{"compound": "ordered Hf0.75Zr0.25O2", "space_group": "Pmm2, #25", "system": "(001) biaxial strain, ε = -1.6%", "method": "PET-OMat-S (machine-learned potential)", "strain energy [meV atom⁻¹]": 10.32, "mean in-plane stress σ∥ (positive = tensile) [GPa]": -9.331}
{"compound": "Zr2CaPbO6", "space_group": "I-42m, #121", "method": "WC", "calculated Eg [eV]": 3.24}